Simulation summary

| crystal | space group | method | shear modulus [GPa] | Young's modulus [GPa] |
|---|---|---|---|---|
| Ti2Ru4GaAs | P4/mmm, #123 | r²SCAN | 123 | 316 |
| DyAu6In | Pmmn, #59 | GGA-PBE | 17.2 | 49 |